{"compound": "aqueous [NbO(HSO4)(SO4)(H2O)3]", "system": "pentagonal bipyramidal, singlet, ligand bound by 3 sulfuryl O, protonated at sulfuryl O; ligand, in any protonation state: sulfate", "method": "ωB97M-V/SMD//B3LYP-D4 with 12 explicit outer waters", "total intrinsic atomic orbital charge on the outer waters [e]": 0.41}
{"compound": "[Mg(C6H4O2)(OH)(H2O)2]⁻(aq)", "system": "trigonal bipyramidal, singlet, ligand bound by 2 phenolic O; ligand, in any protonation state: catecholate", "method": "ωB97M-V/SMD//B3LYP-D4 with 12 explicit outer waters", "total intrinsic atomic orbital charge on the outer waters [e]": -0.38}